compound, space group, case, theory, result
LaCuGe, P63/mmc, on the lattice of YbCuGe, r²SCAN-L, density of states N(E) averaged over approximately EF ± 0.2 eV 0.407 states/eV per atom
monoclinic Ag2CaBr4, C2/m, -, vdW-DF, average volume per atom 32.7 Å^3/atom
tetragonal Na4UO5, I4/m, +2.25% [001] uniaxial strain, hybrid DFT (HSE06), theoretical direct band gap 4.171 eV
Cd2SnSiAs4, I-42m, -, DFT (LDA), density of states N(E) averaged over approximately EF ± 0.2 eV 0.125 states/eV per atom